corundum (Al2O3), Zr(Al), defect conc. 1E20/cm³, zero charge, 1 unpaired e⁻, directional avg. by PBEsol (partly with r2SCAN force constants) + T-matrix and Boltzmann transport (remark: the same calculation in r2SCAN missed its lab check; leaves out scattering by the defect's spin or reorientation; sensitive to a small gap between the defect's levels) → phonon thermal conductivity at 300 K with mean free paths limited to 20 nm by boundary scattering 10.2 W/(m·K), phonon thermal conductivity at 300 K with mean free paths limited to 100 nm by boundary scattering 15.1 W/(m·K), phonon thermal conductivity at 300 K with mean free paths limited to 1000 nm by boundary scattering 21.1 W/(m·K)
monoclinic Ga2O3, Zn(i), charge state +2, free-carrier scattering neglected, defect concentration 1 × 10²⁰ cm⁻³, directionally averaged by r2SCAN + T-matrix and Boltzmann transport (remark: this method missed its lab check on dopants that give free carriers; the defect's scattering is probably a little low) → phonon thermal conductivity at 300 K including only the defect's force-constant perturbation and not its mass 13.9 W/(m·K)
c-Si, S(Si), electrically neutral by r2SCAN + T-matrix and Boltzmann transport (remark: this method missed its lab check; rough, as it's largely extrapolated to long waves; rough, as its electronic state depends on the k-points; sensitive to a small gap between the defect's levels) → κph (T = 300 K, n_def = 1 × 10²¹ cm⁻³) 18.6 W/(m·K)
ZnTe (space group F-43m), P on Zn's site, charge +1, no free-carrier scattering, 1e20 defects/cm³ by HSE06 (partly with r2SCAN force constants) + T-matrix and Boltzmann transport (remark: the same calculation in r2SCAN missed its lab check on dopants that give free carriers; the defect's scattering is probably a little low; from a small supercell, whose images affect the defect strongly) → phonon thermal conductivity at 300 K with mean free paths limited to 20 nm by boundary scattering 2.09 W/(m·K), phonon thermal conductivity at 300 K with mean free paths limited to 100 nm by boundary scattering 3.48 W/(m·K), phonon thermal conductivity at 300 K with mean free paths limited to 1000 nm by boundary scattering 4.95 W/(m·K)
hexagonal GaN, Nb(Ga), q = +1, S = 1/2, no electron-phonon scattering, orientational average by PBEsol (partly with r2SCAN force constants) + T-matrix and Boltzmann transport (remark: the same calculation in r2SCAN missed its lab check on dopants that give free carriers; the defect's scattering is probably a little low; leaves out scattering by the defect's spin or reorientation; from a small supercell, whose images affect the defect strongly; sensitive to a small gap between the defect's levels) → lattice thermal conductivity at 300 K for a defect concentration of 1 × 10¹⁷ cm⁻³ 224 W/(m·K), phonon heat conductivity for 1 × 10¹⁸ defects per cubic centimetre at 300 K 218 W/(m·K), lattice thermal conductivity at 300 K for a defect concentration of 1 × 10¹⁹ cm⁻³ 187 W/(m·K), lattice thermal conductivity at 300 K for a defect concentration of 1 × 10²⁰ cm⁻³ 104 W/(m·K), κph (T = 300 K, n_def = 1 × 10²¹ cm⁻³) 33.2 W/(m·K)
hexagonal InN, vanadium replacing In, charge state +2, free-carrier scattering neglected, defect concentration 1 × 10²⁰ cm⁻³, directionally averaged by r2SCAN + T-matrix and Boltzmann transport (remark: this method missed its lab check on dopants that give free carriers; the defect's scattering is probably a little low; the change in the bonds probably reaches beyond the atoms calculated) → phonon thermal conductivity at 300 K with defect-induced force-constant changes but no mass difference 64.0 W/(m·K)
B4 ZnO, Co(Zn), 1×10^20 uncharged defects per cm³, each with 3 unpaired electrons by r2SCAN + T-matrix and Boltzmann transport (remark: this method missed its lab check; leaves out scattering by the defect's spin or reorientation; the change in the bonds probably reaches beyond the atoms calculated) → 300 K lattice thermal conductivity k⊥c 46.1 W/(m·K), lattice thermal conductivity along the c axis at 300 K 50.8 W/(m·K)
AlSb (space group F-43m), O(Sb), charge state +1, off-center O, free-carrier scattering neglected by r2SCAN + T-matrix and Boltzmann transport (remark: this method missed its lab check on dopants that give free carriers; the defect's scattering is probably a little low; rough, as it's largely extrapolated to long waves) → κph (T = 300 K, n_def = 1 × 10²¹ cm⁻³) 4.52 W/(m·K)
monoclinic HfO2 (space group P21/c), B on Hf's site, charge +3, B relaxed off the site, like an interstitial beside a vacancy, no free-carrier scattering, 1e20 defects/cm³, averaged over directions by PBEsol (partly with r2SCAN force constants) + T-matrix and Boltzmann transport (remark: the same calculation in r2SCAN missed its lab check on dopants that give free carriers; the host's anharmonic force constants fit less well than usual) → lattice thermal conductivity at 300 K with defect scattering from the mass difference only 12.2 W/(m·K)
zinc-blende InAs (space group F-43m), Nb on In's site, charge +1, 1 unpaired electron, no free-carrier scattering by HSE06 (partly with r2SCAN force constants) + T-matrix and Boltzmann transport (remark: the same calculation in r2SCAN missed its lab check on dopants that give free carriers; the defect's scattering is probably a little low; leaves out scattering by the defect's spin or reorientation; from a small supercell, whose images affect the defect strongly) → lattice thermal conductivity at 300 K for a defect concentration of 1 × 10¹⁷ cm⁻³ 27.2 W/(m·K), phonon heat conductivity for 1 × 10¹⁸ defects per cubic centimetre at 300 K 27.0 W/(m·K), lattice thermal conductivity at 300 K for a defect concentration of 1 × 10¹⁹ cm⁻³ 25.0 W/(m·K), lattice thermal conductivity at 300 K for a defect concentration of 1 × 10²⁰ cm⁻³ 16.8 W/(m·K), κph (T = 300 K, n_def = 1 × 10²¹ cm⁻³) 7.78 W/(m·K)
4H-SiC (space group P63mc), Cl(C), 4H structure, orientationally averaged, h site of the C sublattice, charge-neutral, 1 unpaired spin, 1×10²⁰ defects per cm³ by HSE06 (partly with r2SCAN force constants) + T-matrix and Boltzmann transport (remark: the same calculation in r2SCAN missed its lab check; leaves out scattering by the defect's spin or reorientation; from a small supercell, whose images affect the defect strongly) → phonon thermal conductivity at 300 K with mean free paths limited to 20 nm by boundary scattering 24.0 W/(m·K), phonon thermal conductivity at 300 K with mean free paths limited to 100 nm by boundary scattering 49.8 W/(m·K), phonon thermal conductivity at 300 K with mean free paths limited to 1000 nm by boundary scattering 99.7 W/(m·K)
GaInZnO4 (space group R3m), K(In), ordered host, 1×10²⁰ defects per cm³ in charge state -2, excluding free-carrier scattering by HSE06 (partly with r2SCAN force constants) + T-matrix and Boltzmann transport (remark: the same calculation in r2SCAN missed its lab check on dopants that give free carriers; the defect's scattering is probably a little low; the real, disordered material conducts heat much less well) → 300 K lattice thermal conductivity k⊥c 24.0 W/(m·K), lattice thermal conductivity along the c axis at 300 K 16.2 W/(m·K)
cubic BP, As(i), +1 charge state, 1 × 10²⁰ defects per cm³, excluding phonon scattering by free carriers by r2SCAN + T-matrix and Boltzmann transport (remark: this method missed its lab check on dopants that give free carriers) → phonon thermal conductivity at 300 K including only the defect's force-constant perturbation and not its mass 136 W/(m·K)
zincblende GeSi (space group F-43m), Rh(Si), ordered structure, neutral charge state with 1 unpaired electron, defect concentration 1×10²⁰ cm⁻³ by PBEsol (partly with r2SCAN force constants) + T-matrix and Boltzmann transport (remark: the same calculation in r2SCAN missed its lab check; leaves out scattering by the defect's spin or reorientation; rough, as its electronic state depends on the k-points; the real, disordered material conducts heat much less well) → phonon thermal conductivity at 300 K with mean free paths limited to 20 nm by boundary scattering 6.65 W/(m·K), phonon thermal conductivity at 300 K with mean free paths limited to 100 nm by boundary scattering 12.1 W/(m·K), phonon thermal conductivity at 300 K with mean free paths limited to 1000 nm by boundary scattering 17.4 W/(m·K)
wurtzite AlN (space group P63mc), Co(Al), orientation-averaged, defect charge +1, spin moment 5 μB, concentration 1·10²⁰ cm⁻³, neglecting scattering by free electrons and holes by r2SCAN + T-matrix and Boltzmann transport (remark: this method missed its lab check on dopants that give free carriers; leaves out scattering by the defect's spin or reorientation) → lattice thermal conductivity at 300 K with defect scattering from the mass difference only 219 W/(m·K)
zincblende ZnSe, P(Se), -1 charge state, 1 × 10²⁰ defects per cm³, excluding phonon scattering by free carriers by r2SCAN + T-matrix and Boltzmann transport (remark: this method missed its lab check on dopants that give free carriers; the defect's scattering is probably a little low) → phonon thermal conductivity at 300 K with defect-induced force-constant changes but no mass difference 17.0 W/(m·K)
zinc-blende InP (space group F-43m), interstitial Al, charge +2, 1 unpaired electron, no free-carrier scattering by r2SCAN + T-matrix and Boltzmann transport (remark: this method missed its lab check on dopants that give free carriers; the defect's scattering is probably a little low; leaves out scattering by the defect's spin or reorientation) → lattice thermal conductivity at 300 K for a defect concentration of 1 × 10¹⁷ cm⁻³ 64.0 W/(m·K), phonon heat conductivity for 1 × 10¹⁸ defects per cubic centimetre at 300 K 62.2 W/(m·K), lattice thermal conductivity at 300 K for a defect concentration of 1 × 10¹⁹ cm⁻³ 50.5 W/(m·K), lattice thermal conductivity at 300 K for a defect concentration of 1 × 10²⁰ cm⁻³ 26.3 W/(m·K), κph (T = 300 K, n_def = 1 × 10²¹ cm⁻³) 13.1 W/(m·K)
β-Si3N4, P(i), q = +2, S = 1/2, no electron-phonon scattering, orientational average by PBEsol (partly with r2SCAN force constants) + T-matrix and Boltzmann transport (remark: the same calculation in r2SCAN missed its lab check on dopants that give free carriers; the defect's scattering is probably a little low; leaves out scattering by the defect's spin or reorientation; this method makes the pure crystal's conductivity far too high) → lattice thermal conductivity at 300 K for a defect concentration of 1 × 10¹⁷ cm⁻³ 163 W/(m·K), phonon heat conductivity for 1 × 10¹⁸ defects per cubic centimetre at 300 K 160 W/(m·K), lattice thermal conductivity at 300 K for a defect concentration of 1 × 10¹⁹ cm⁻³ 144 W/(m·K), lattice thermal conductivity at 300 K for a defect concentration of 1 × 10²⁰ cm⁻³ 85.4 W/(m·K), κph (T = 300 K, n_def = 1 × 10²¹ cm⁻³) 31.2 W/(m·K)
tetragonal rutile SnO2, Cu(Sn), orientation-averaged, defect charge -1, spin moment 2 μB, concentration 1·10²⁰ cm⁻³, neglecting scattering by free electrons and holes by PBEsol (partly with r2SCAN force constants) + T-matrix and Boltzmann transport (remark: the same calculation in r2SCAN missed its lab check on dopants that give free carriers; the defect's scattering is probably a little low; leaves out scattering by the defect's spin or reorientation) → phonon thermal conductivity at 300 K with defect-induced force-constant changes but no mass difference 32.7 W/(m·K)
diamond-cubic Ge (space group Fd-3m), Nb(Ge), 1×10²⁰ cm⁻³ defects in the +1 charge state, Nb displaced on relaxation into an interstitial–vacancy-like pair, without phonon–carrier scattering by HSE06 (partly with r2SCAN force constants) + T-matrix and Boltzmann transport (remark: the same calculation in r2SCAN missed its lab check on dopants that give free carriers; rough, as its electronic state depends on the k-points; the force constants are rough) → lattice thermal conductivity at 300 K with defect scattering from the mass difference only 64.5 W/(m·K), phonon thermal conductivity at 300 K with defect-induced force-constant changes but no mass difference 32.9 W/(m·K)
bixbyite In2O3, La(In), In(C2) site, q = +2, without phonon-carrier scattering, n_def = 1e20 cm⁻³ by HSE06 (partly with r2SCAN force constants) + T-matrix and Boltzmann transport (remark: the same calculation in r2SCAN missed its lab check on dopants that give free carriers; the defect's scattering is probably a little low) → phonon thermal conductivity at 300 K with mean free paths limited to 20 nm by boundary scattering 3.03 W/(m·K), phonon thermal conductivity at 300 K with mean free paths limited to 100 nm by boundary scattering 4.32 W/(m·K), phonon thermal conductivity at 300 K with mean free paths limited to 1000 nm by boundary scattering 6.58 W/(m·K)
zinc-blende GaAs (space group F-43m), interstitial Cl, charge +1, no free-carrier scattering by r2SCAN + T-matrix and Boltzmann transport (remark: this method missed its lab check on dopants that give free carriers; the defect's scattering is probably a little low; rough, as an atom is too loosely held to be harmonic) → lattice thermal conductivity at 300 K for a defect concentration of 1 × 10¹⁷ cm⁻³ 42.5 W/(m·K), phonon heat conductivity for 1 × 10¹⁸ defects per cubic centimetre at 300 K 41.8 W/(m·K), lattice thermal conductivity at 300 K for a defect concentration of 1 × 10¹⁹ cm⁻³ 37.1 W/(m·K), lattice thermal conductivity at 300 K for a defect concentration of 1 × 10²⁰ cm⁻³ 22.6 W/(m·K), κph (T = 300 K, n_def = 1 × 10²¹ cm⁻³) 9.57 W/(m·K)
3C-GaP, Cl(P), 1 x 10^20 uncharged defects per cm³, chlorine relaxed away from the ideal site by PBEsol (partly with r2SCAN force constants) + T-matrix and Boltzmann transport (remark: the same calculation in r2SCAN missed its lab check; rough, as an atom is too loosely held to be harmonic) → lattice thermal conductivity at 300 K with defect scattering from the mass difference only 96.3 W/(m·K), phonon thermal conductivity at 300 K with defect-induced force-constant changes but no mass difference 22.7 W/(m·K)
diamond (C), W(C), net charge -1, 1 unpaired e⁻, 1E20 defects/cc, free-carrier scattering omitted by r2SCAN + T-matrix and Boltzmann transport (remark: this method missed its lab check on dopants that give free carriers; leaves out scattering by the defect's spin or reorientation; rough, as its electronic state depends on the k-points; the force constants are rough) → phonon thermal conductivity at 300 K with mean free paths limited to 20 nm by boundary scattering 59.8 W/(m·K), phonon thermal conductivity at 300 K with mean free paths limited to 100 nm by boundary scattering 152 W/(m·K), phonon thermal conductivity at 300 K with mean free paths limited to 1000 nm by boundary scattering 262 W/(m·K)